iron monoarsenide in P63/mmc, no. 194; r²SCAN; net spin moment 0.00 μB/atom
SmAgUO5 in Cc, no. 9; r²SCAN (remark: 4f moments left out); net spin moment 0.00 μB/atom
GaTi4SbO12 in Fdd2; r²SCANh; net spin moment 0.00 μB/atom
AuSiNS in Pbca, no. 61; r²SCAN+rVV10; net spin moment 0.00 μB/atom